First-principles data

At the DFT-r2SCAN level, dissolved Nb in RuTi in Pm-3m, cubic (element-rich limits at μi = μi(pure element) or where a vacancy formation energy reaches zero, other compounds neglected) (remark: this method missed its lab check; this route is in doubt) shows an equilibrium activation energy Q for diffusion via Ru vacancies in the Ru-rich limit, measured from its lowest-energy site of 9.65 eV and an equilibrium activation energy for diffusion by the Ru vacancy mechanism, relative to its most stable site (Ti-rich limit) of 5.35 eV.